Calculated properties

Formula & Symmetry & Functional & net spin moment [μ_B/atom] \\
\hline
Bi2MnF11 & C2/c & r²SCAN+U & 0.21 \\
RhPd2Pt9 & P4/mmm & r²SCAN & 0.00 \\
Ba5Si3 & P4/ncc & r²SCAN & 0.02 \\
NpAm2O6 & P-3m1 & r²SCAN+U & 1.44 \\
HfCrSi & P4/nmm & r²SCAN & 0.00 \\
Mg3MnNi2 & Fd-3m & r²SCAN & 0.65 \\
C16H20Co3N14O12 & P-1 & r²SCAN+rVV10 & 0.14 \\
K2MoO3(C2O4)·H2O & P21/c & r²SCAN+U+rVV10 & 0.00 \\
Cr2Sb3 & C2/m & r²SCAN & 0.00 \\
LaHf2Co9 & R-3m & r²SCAN & 0.97 \\
FePt12Al3 & P4/mmm & r²SCAN & 0.00 \\
CaSc2Mg3 & P4/mmm & r²SCAN & 0.00 \\